{"formula": "triclinic In6N2P2SbAs", "sg": "P1", "xc": "r²SCAN", "average distance from Sb to its 4 nearest neighbors [Å]": 2.763}
{"formula": "triclinic In2Ga2Al2SbAs5", "sg": "P1", "xc": "HSE", "average distance from Sb to its 4 nearest neighbors [Å]": 2.668}